- ordered Hf0.25Ti0.75O2 [Immm], +1% strain applied along the [010] axis: GFN1-xTB (tight binding) total energy per atom referenced to zero strain 0.714 meV/atom, longitudinal stress in uniaxial tension (+) or compression (−) 2.353 GPa
- GaGeSiV9 [Pmm2]: PBE formation energy -0.3 eV/atom
- KLaO6Zr2 [Pmm2]: SevenNet-0 (machine-learned potential) (remark: without LO-TO splitting) ω_max(Γ) 728 cm^-1
- Ga6N5P [Cm], +4.5% equibiaxial strain in (001): GFN1-xTB (tight binding) mean atomic volume 15 Å3/atom
- BSc3Sn [Pm-3m]: PBE Hill-averaged shear modulus GH 68.82 GPa, Young's modulus E in the Hill approximation 161.9 GPa, elastic stiffness c11 194.2 GPa, elastic stiffness c12 28.00 GPa, elastic stiffness c44 60.65 GPa, polycrystalline Poisson's ratio ν (Hill average) 0.176
- tin(IV) selenide, freestanding sheet: PBEsol electron affinity (EA) 5.2 eV
- AlN3Ti2 [P63mc]: PBE B0 191 GPa
- O5Se2Ti2Y2 [I4/mmm], at a pressure of 4 GPa: r2SCAN unit-cell parameter a 3.784 Å, c lattice constant 23.39 Å, ρ 5.072 g cm⁻³, mean nearest-neighbour (NN) spacing 2.157 Å
- MoP [P-6m2]: CHGNet 0.3.0 (machine-learned potential) frequency of the lowest Γ-point optical mode (negative values denote imaginary frequencies) 255.9 cm^-1
- In8Sb7As [Fmm2]: PBE calculated energy gap 0.0 eV
- 2H delafossite copper(I) aluminate: PBEsol (remark: doubtful: it includes the strain energy of another functional's geometry) ΔE relative to P3m1 -476.1 meV/atom
- CuGaOTe [P3m1]: PBEsol unit-cell parameter a 3.560 Å, c lattice constant 6.610 Å, ρ 6.337 g cm⁻³, mean nearest-neighbour (NN) spacing 2.156 Å